Simulation summary

AlMnB (C2/m) by r2SCAN meta-GGA → theoretical bandgap energy 0.0 eV
PuNp₃K₄Se₈ (R-3m) by r2SCAN+rVV10 → mean Bader basin volume V_Bader of K 21.5 Å^3, mean Bader basin volume V_Bader of Np 22.3 Å^3, mean Bader basin volume V_Bader of Pu 22.0 Å^3, mean Bader basin volume V_Bader of Se 38.5 Å^3